1. monoclinic ordered Sn$_{0.1}$Si$_{0.4}$Ge$_{0.5}$ (space group Cm, #8), Bi$_\text{Si}$ (site 4 of 4), on 1 of 12 sublattice sites: PET-OMat-S (machine-learned potential) substitution energy E$_{sub}$ 0.94 eV
2. monoclinic NiPdGeSi (space group Pm, #6): GGA-PBEsol average DOS within approximately ±0.4 eV of the Fermi level 0.297 states/eV per atom, E$_{mix}$ (ref. Ni$_2$GeSi and Pd$_2$GeSi, both Pmc21) 42.61 meV/atom
3. half-Heusler ScAuSn (space group F-43m), (110) surface, 9.1 Å film: GGA-PBEsol average nearest-neighbor distance 2.730 angstrom, height difference between the highest and lowest nuclei in the film 7.265 angstrom, minimum atomic pair distance r$_{min}$ 2.653 angstrom
4. cubic LaB$_6$ (space group Pm-3m, #221), neutral V$_\text{B}$, La-rich limit, 28-atom supercell: GGA-PBEsol defect formation enthalpy ΔH$_f$ 2.90 eV
5. trigonal MgGeN$_2$ (space group P3m1, #156): GGA-PBE C$_{44}$ 54.83 GPa, Poisson's ratio (Voigt–Reuss–Hill average) 0.268, polycrystalline longitudinal sound velocity 7.234 km/s, polycrystalline transverse sound velocity 4.070 km/s, Debye temperature from elastic wave velocities 583.6 K
6. rhombohedral CrCl$_3$ (space group R-3, #148), 2D form, layer count 2: LDA largest atomic spin magnetic moment 2.635 μ_B, orientationally averaged effective hole mass (harmonic average) 2.707 m₀
7. monoclinic ordered Si$_{2.5}$Ge$_{0.5}$C$_2$ (space group Cm, #8), neutral V$_\text{C}$ (site 1 of 4), 30-atom supercell: GGA-PBE mean outward relaxation of the nearest neighbours around the defect -0.115 angstrom, largest host-atom relaxation distance 0.340 angstrom
8. rhombohedral YScIn$_2$N$_4$ (space group R-3m, #166), C$_\text{N}$ (next to 3 In and 3 Sc), on 1 of 16 sublattice sites: GGA-PBE (remark: doubtful: the moment doesn't fit the electron count, so bands are partly filled on this k-mesh) computed largest energy gap near the Fermi level 1.472 eV, computed gap between the highest occupied and lowest unoccupied levels 0.000 eV
9. monoclinic MoSeTe (space group Cm, #8), 2D form, layer count 3: r2SCAN+rVV10 (remark: doubtful) electron affinity (EA) 3.90 eV
10. rhombohedral CsICl$_2$(11-20) slab (space group R-3m, #166), t$_{film}$ = 12.0 Å: LDA ionisation energy 5.92 eV
11. rhombohedral ordered In$_{0.5}$Ga$_{0.5}$P$_{0.5}$As$_{0.5}$(11-20) slab (space group R3m, #160), t$_{film}$ = 4.1 Å: HSE06@PBE computed E$_{gap}$ 2.39 eV
12. trigonal ordered Si$_{0.25}$Ge$_{0.75}$O$_2$ (space group P3m1, #156): SevenNet-l3i5 (machine-learned potential) V/N 20.2 Å³/atom
13. Li3BN2 (space group I41/amd), O substituting for N, 1 in 8: GGA-PBEsol largest atomic spin magnetic moment 0.109 μ_B
14. Sc6InN7 (space group C2/m), neutral Sc vacancy (site 1 of 3), 28-atom cell: LDA (remark: doubtful) net spin magnetisation per cell 0.003 μ_B, largest atomic spin magnetic moment 0.001 μ_B
15. wurtzite MgTe(10-10) slab, t$_{film}$ = 12.0 Å: HSE06@PBE electron affinity (EA) 3.12 eV
16. cubic ordered ZnTe$_{0.25}$S$_{0.75}$ (space group P-43m, #215): GGA-PBE lattice parameter a 5.630 angstrom
17. GeHfSiO6 (space group P2): MACE-MPA-0 (machine-learned potential) E$_{form}$ -2.72 eV/atom
18. orthorhombic GdYGe$_2$(010) slab (space group Amm2, #38), t$_{film}$ = 4.3 Å: r²SCAN largest atomic spin magnetic moment 7.277 μ_B
19. α-SnO, 2D form, layer count 3: LDA electron affinity (EA) 4.07 eV [measured: SnO (P4/nmm): electron affinity 3.8 eV (printed film about 4 nm thick, UPS)]
20. trigonal SnSi$_5$(11-20) slab (space group P3m1, #156), slab thickness 7.9 Å, H-passivated: HSEsol ionisation energy 5.12 eV
21. RbPb2AsBr2 (space group P-6m2), (11-20) surface, 4.3 Å film: HSEsol computed direct gap E$_g$,dir 2.034 eV
22. rhombohedral ordered WS$_{1.5}$Se$_{0.5}$ (space group R3m, #160): PBE+D3(BJ) computed largest energy gap near the Fermi level 0.845 eV, computed gap between the highest occupied and lowest unoccupied levels 0.845 eV
23. orthorhombic ordered TaW$_{0.5}$Mo$_{1.5}$ (space group Amm2, #38): EAM (force field) G$_{VRH}$ 105.6 GPa, modulus of elasticity (Hill average) 277.8 GPa, Poisson's ratio (Voigt–Reuss–Hill average) 0.315, polycrystalline longitudinal sound velocity 5.270 km/s, polycrystalline transverse sound velocity 2.737 km/s, Debye temperature from elastic wave velocities 359.2 K
24. rock-salt PbS(110) slab, t$_{film}$ = 4.2 Å: GGA-PBEsol computed E$_{gap}$ 1.74 eV [measured: bulk PbS (galena, Fm-3m): band gap 0.4 eV]
25. Ba4HfZr3S12 (space group P-1): r²SCAN (remark: doubtful) orientationally averaged effective hole mass (harmonic average) 0.408 m₀
26. delta′-NbN (space group P63/mmc), (10-10) surface, 5.2 Å film: GGA-PBE work function Φ 3.53 eV [measured: NbN (phase not stated): work function 3.92 eV]
27. rhombohedral KNbO3 (space group R3m): LDA computed largest energy gap near the Fermi level 2.108 eV, computed gap between the highest occupied and lowest unoccupied levels 2.108 eV
28. tetragonal Ta$_2$AgAl$_5$ (space group P4/mmm, #123), Pb$_\text{Ag}$, on 1 of 4 sublattice sites: revPBE average DOS within approximately ±0.4 eV of the Fermi level 0.385 states/eV per atom
29. Ga2Al3P3As2 (space group Imm2), (100) surface, 7.9 Å film: r²SCAN electron affinity (EA) 4.10 eV
30. triclinic W$_{12}$TaMo (space group P-1, #2): PET-OMat-S (machine-learned potential) E$_{form}$ -0.04 eV/atom
31. InN(11-20) slab, t$_{film}$ = 7.1 Å: HSE06+D3(BJ) computed E$_{gap}$ 1.28 eV [measured: bulk InN (P63mc): band gap 0.7 eV (300 K, direct)]
32. corundum-type In2O3 (space group R-3c), (0001) surface, 4.9 Å film: revPBE+D3(BJ) computed direct gap E$_g$,dir 1.306 eV [measured: bulk In2O3 (cubic, Ia-3): band gap 2.8 eV]